Computed values

Compound, Symmetry, System, Theory, Remark, Highest zone-center phonon [cm⁻¹]
ordered Ge0.5Si0.5C, #187, -0.75% (0001) biaxial strain, PBE+D3(BJ), without LO-TO splitting, 949